DFT results

At the r2SCAN+rVV10 level, a Cl atom (bonded to Cl, and to Zr of the surface; accepting an H bond from O) of intact adsorbed Cl2 on hydroxylated monoclinic ZrO2(-111), with 4.5 bridging OH per nm² (coverage 0.75 per nm²) (remark: at best metastable, as a reacted form is lower; a bond of the surface opens) shows a bonded Cl–Cl distance of 2.34 Å, a chlorine–zirconium bond distance to the surface of 2.90 Å, a H···A hydrogen-bond length (accepted from O) of 2.39 Å and a height along the surface normal, measured from the adsorbate-free slab's topmost heavy atom of 1.1 Å.